Simulation summary

PBEsol on HSE06 geometries predicts that a technetium substitutional on silicon in beta-trisilicon tetranitride (charge +2, spin 1/2, about Cs symmetry, nucleus: Tc with 4 N at 1.82 to 1.85 Å, part of the defect and with the most spin) (remark: not checked against measurements) has a quadrupole coupling constant CQ of ⁹⁹Tc of 14.2 MHz.

HSE06 gives Tc on Zr's site in monoclinic ZrO2 in P21/c (charge -1, spin 1, about C1 symmetry, nucleus: Tc with 6 O at 2.00 to 2.22 Å, part of the defect and with the most spin) (remark: not checked against measurements) a quadrupole coupling constant CQ of ⁹⁹Tc of -56.5 MHz and an EFG asymmetry parameter η of 0.30.